crystal  symmetry  functional  result
La2IrGa2  C2/m  r²SCAN  elastic constant (C11) 83.2 GPa; elastic constant (C12) 63.8 GPa; elastic constant (C13) 51.7 GPa; elastic constant (C22) 89.8 GPa; elastic constant (C23) 73.3 GPa; elastic constant (C33) 104 GPa
Sr$_{3}$Ga$_{4}$Al$_{2}$ intermetallic  P-6m2  r²SCAN  elastic constant (C11) 111 GPa; elastic constant (C12) 28.9 GPa; elastic constant (C13) 17.8 GPa; elastic constant (C33) 71.4 GPa; elastic constant (C44) 28.2 GPa
barium copper gold germanide Ba$_{2}$CuAu$_{4}$Ge$_{3}$  P-4m2  r²SCAN  elastic constant (C11) 125 GPa; elastic constant (C12) 37.1 GPa; elastic constant (C13) 62.1 GPa; elastic constant (C33) 105 GPa; elastic constant (C44) 33.7 GPa; elastic constant (C66) 16.1 GPa
Zr$_{2}$SbS  R3m  r²SCAN  elastic constant (C11) 183 GPa; elastic constant (C12) 64.2 GPa; elastic constant (C13) 95.9 GPa; elastic constant (C33) 205 GPa; elastic constant (C44) 84.1 GPa; elastic constant (C14) -16.3 GPa
cobalt nickel germanide CoNiGe  Pnma  r²SCAN  elastic constant (C11) 285 GPa; elastic constant (C12) 114 GPa; elastic constant (C13) 117 GPa; elastic constant (C22) 302 GPa; elastic constant (C23) 152 GPa; elastic constant (C33) 288 GPa
lanthanum zinc silicide La$_{3}$Zn$_{2}$Si$_{2}$  Immm  r²SCAN  elastic constant (C44) 34.4 GPa; elastic constant (C55) 40.6 GPa; elastic constant (C66) 53.6 GPa
MgSe$_{2}$O$_{7}$  P-1  r²SCAN  elastic constant (C44) 22.9 GPa; elastic constant (C55) 26.0 GPa; elastic constant (C66) 16.1 GPa; elastic constant (C14) 0.9 GPa; elastic constant (C15) 1.3 GPa; elastic constant (C16) -12.7 GPa
Y$_{4}$PtAsSe$_{2}$  P2/m  r²SCAN  elastic constant (C11) 115 GPa; elastic constant (C12) 44.9 GPa; elastic constant (C13) 60.9 GPa; elastic constant (C22) 135 GPa; elastic constant (C23) 54.4 GPa; elastic constant (C33) 112 GPa
Ca$_{2}$NiIr$_{2}$ intermetallic  Immm  r²SCAN  elastic constant (C11) 196 GPa; elastic constant (C12) 114 GPa; elastic constant (C13) 39.0 GPa; elastic constant (C22) 299 GPa; elastic constant (C23) 56.0 GPa; elastic constant (C33) 151 GPa
Y2PtAgAl4  Amm2, No. 38  r²SCAN  elastic constant (C11) 154 GPa; elastic constant (C12) 90.9 GPa; elastic constant (C13) 40.3 GPa; elastic constant (C22) 195 GPa; elastic constant (C23) 63.9 GPa; elastic constant (C33) 182 GPa
manganese iron tin nitride Mn$_{6}$FeSnN$_{2}$  P4/mmm  r²SCAN  elastic constant (C11) 220 GPa; elastic constant (C12) 73.2 GPa; elastic constant (C13) 81.2 GPa; elastic constant (C33) 217 GPa; elastic constant (C44) 77.1 GPa; elastic constant (C66) 78.2 GPa
magnesium indium antimonide Mg$_{2}$InSb$_{2}$  P-3m1  r²SCAN+rVV10  elastic constant (C11) 58.5 GPa; elastic constant (C12) 49.6 GPa; elastic constant (C13) 23.8 GPa; elastic constant (C33) 70.4 GPa; elastic constant (C44) 20.9 GPa; elastic constant (C14) -4.3 GPa